Simulation summary

Within SCAN+rVV10, TlInCl4Br2 (space group #1) is found to have a formation energy per atom of -1.1 eV/atom.
Within LDA+SOC, W4MoC4 (space group #87) (at the lattice parameters of Ta4MoC4) is found to have a theoretical bandgap energy of 0.0 eV.
barium aluminum tantalate (space group #225) (uniaxially strained by +1.5% along [001], zero transverse strain) was studied in DFT-LDA, where its theoretical Eg^dir equals 3.400 eV.
Within GGA-PBEsol, TaRu2Cu (space group #119) (at the lattice parameters of TaRu2Pt) is found to have a magnetic moment per atom of 0.0 μB per atom.
Within r²SCAN, Nb2Ti2CN2 (space group #44) (at the lattice parameters of Nb2Mo2CN2) is found to have a bulk resistivity at room temperature of 47 μΩ cm.
Within PET-MAD-S 1.6+D3(BJ) (machine-learned potential), Ba6ZrO8 (space group #225) is found to have a volume of 21 Å³/atom.
Within PET-OMat-S (machine-learned potential), Ta3W2Ti (space group #123) is found to have a shear modulus (VRH average) of 48.18 GPa, a VRH Young's modulus of 133.2 GPa, an elastic modulus C11 of 274.1 GPa, an elastic modulus C12 of 152.8 GPa, an elastic modulus C13 of 148.9 GPa and an elastic modulus C33 of 252.3 GPa.
BaGeSi (space group #187) was studied in vdW-DF3-opt2 (remark: doubtful), where its mean magnitude of the group velocity on the Fermi surface equals 4.870 10⁵ m/s.
CuAl4GaO8 (space group #160) was studied in HSE (remark: without LO-TO splitting), where its highest Γ-point phonon frequency equals 807 cm^-1.
Within GGA-PBEsol, Zr4InGa (space group C2/m) is found to have a volume of 21 Å³/atom.
NbS2H (space group R3m) was studied in rev-vdW-DF2, where its directionally averaged hole effective mass (harmonic mean) equals 1.017 m_0, its shear modulus (VRH average) equals 36.69 GPa, its VRH Young's modulus equals 90.69 GPa, its elastic modulus C11 equals 230.1 GPa and its elastic modulus C12 equals 70.70 GPa.
Within GGA-PBEsol, Ca4PbTe5 (space group #139) (external pressure of 1 GPa) is found to have a volume of 31 Å³/atom.